ilmenite-type NiMnO3: calculated and measured properties

### Curie temperature
| source | value | notes |
|---|---|---|
| r2SCAN+U fit to orders, Monte Carlo | 242 K | calculated |
| measured | 164 °C, or 437 K | ilmenite |